DFT results

r²SCAN predicts that the (010) surface of Ag5Cu4 (Fmm2) (5.9 Å film) has an average nearest-neighbor distance of 2.572 angstrom, a film thickness (nucleus to nucleus) of 4.000 angstrom and a shortest nearest-neighbor distance of 2.445 angstrom.
r²SCAN gives a neutral O interstitial in TiAgF6 (P-1) (32-atom cell, from the pure elements) an E_f of 2.30 eV.
GGA-PBEsol predicts that Cs3Rb2CuSb2 (R-3m) has an incompressibility of 15 GPa.
GGA-PBEsol gives ScAlN2 (Pmc2_1) a D_calc of 3.545 g/cm3 and an average nearest-neighbor distance of 1.937 angstrom.